SiO2 (Fd-3m), -1.2% uniaxial strain along [001]
functional: PET-OMAD-S (machine-learned potential)
E(ε) − E(0): 0.596 meV atom⁻¹
stress along the uniaxial loading direction (positive for tension): -0.908 GPa